P3Sc2Y2Zr [Cmcm] / r²SCAN+rVV10 / net magnetic moment μ 0.00 μB per atom
HfTiMnNiSi2 [P21/m] / r²SCAN+rVV10 / maximum on-site magnetic moment 2.88 μB / net magnetization 0.00 T / spin polarization ratio at the Fermi energy (absolute value) 0.00 % / energy of the lowest non-ferromagnetic order relative to the ferromagnetic state -39 meV per magnetic atom
HfMgO6ScTi [R3] / DFT (r2SCAN) / modulus of rigidity (G) 81 GPa / Young's modulus 212 GPa
Hf4S5 [Pmn21] / r²SCAN+rVV10 / density 8.65 g cm⁻³ / formation energy with respect to competing phases 45 meV per atom / atomization energy per atom 6.40 eV atom⁻¹ / DOS(EF) 0.24 per eV per atom
Hf2NSc [C2/m] / DFT (r2SCAN) / mean atomic volume 17.0 Å³/atom
As2CoFeGa2O6Sr4 [P-4m2] / DFT (r2SCAN) / density 5.78 g cm⁻³ / atomization energy per atom 4.87 eV atom⁻¹
Cu3Ga2Sb3 [P1] / r²SCAN+rVV10 / heat of formation 0.09 eV atom⁻¹
Ga2K5NO8 [P-62c] / DFT (r2SCAN) / net magnetic moment μ 0.00 μB per atom
Ho2O4Sr [Pnma] / r²SCAN+rVV10 / density 8.05 g cm⁻³ / formation energy with respect to competing phases -24 meV per atom
L21 Pd2SnTi, double counting: fixed, kelvin: 600 / PBEsol+DMFT at 600 K with a fixed double counting / spectral weight on magnetic ions normalised to the total at the poorer edge of the DMFT energy gap, assigned 0 if there is no gap or a broad band sets it 0.00 %
Zr4CrCo3As4 [Pm], (101) surface / DFT-PBEsol / surface energy γ 2.02 J m⁻²
NaTlBr4 [P212121] / DFT (r2SCAN) / high-frequency dielectric constant ε∞ (r2SCAN) 3.85